According to r²SCAN molecular dynamics, the recoil ejection of AlF3 from the surface of fluorinated α-Al₂O₃ (1-102) with terminal and bridging F coverages of 8.2 and 8.2 nm⁻² (E_kick = 9.952 eV away from the surface along its normal, on AlF₃ as a whole incl. bridging ligands, single run, 3 Al-O and 4 F-Al anchoring bonds, Al 1.57 Å below the topmost atom, 1.22 nm² cell, 0 K) (remark: may be off, as the trajectory didn't conserve energy well) has an outward normal displacement Δz of AlF₃ at 159.21 fs of 3.53 Å, an outward normal displacement Δz of AlF₃ at 201.02 fs of 4.02 Å and an outward normal displacement Δz of AlF₃ at 248.85 fs of 4.51 Å.